{"compound": "monoclinic Mo8V3", "space_group": "C2/m, monoclinic", "method": "r2SCAN", "imaginary part of the dielectric constant due to interband transitions at 3 eV": 22, "imaginary part of the dielectric constant due to interband transitions at 5 eV": 17}
{"compound": "rhombohedral MgInB2O6", "space_group": "R-3, rhombohedral", "method": "r2SCAN", "small-sphere absorption in water over the 400–700 nm range [μm²/μm³]": 7.7, "small-sphere absorption in water over the 700–1350 nm range [μm²/μm³]": 12}
{"compound": "rhombohedral AuRhRu2La6", "space_group": "R3, rhombohedral", "method": "r2SCAN", "wavelength of the dip in reflectivity [nm]": 450, "dip reflectance [%]": 51}
{"compound": "Sr2Cu3Ge", "space_group": "Fmmm", "method": "r2SCAN", "volume [Å^3/atom]": 22.7}